Computed values

[hybrid DFT (HSE06)] O-deficient site (V_O) with 2 F added, close to the monoclinic HfO2(001)/a-SiO2 interface, 2.5 Å into the monoclinic HfO2 from interface 1 (remark: one site in one model; this method missed its lab check): 17O isotropic hyperfine interaction at the main spin-bearing atom, charge state +1 = -47.4 MHz